| crystal | space group | system | functional | remark | calculated band gap E_g [eV] | lab value |
|---|---|---|---|---|---|---|
| FeIO2 | #12 | - | DFT (r2SCAN) | - | 0.0 | - |
| Ag3AuLa2 | #25 | - | DFT (r2SCAN) | - | 0.0 | - |
| MgO6Sc2Sn | #187 | - | AM05 | - | 1.5 | - |
| HfMoPdTi | #99 | +3.6% biaxial strain in the (001) plane, other dimensions held | SCAN | - | 0.0 | - |
| AgGaP2Se6 | P-31c | - | B3LYP | - | 1.8 | AgGaP2Se6 (β, trigonal): band gap 1.91 eV |
| La2HfO2 | I4/mmm | - | v2-sregTM | - | 0.0 | - |
| TiSn2S3Se3 | R3 | - | hybrid DFT (HSE06) | - | 0.7 | - |
| Pb2ZnWO6 | Fm-3m | on the lattice of Ba2ZnWO6 | HSE06@PBE | - | 3.8 | - |
| In6TeSe2S3 | P3m1 | -3% uniaxial strain along [11-20], other dimensions held | revPBE0 | doubtful | 1.2 | - |
| CO2 | Pbcn | at 3 GPa | DD-r²SCANH | - | 11.7 | - |
| O4Sn3 | #55 | - | r²SCANh | - | 1.8 | O4Sn3 (phase not stated): optical gap 2.73 eV (microwave-hydrothermal flower-like microspheres) |
| C51H33Cl3O4S4 | P1 | at 2 GPa | RS-DDH | - | 4.4 | - |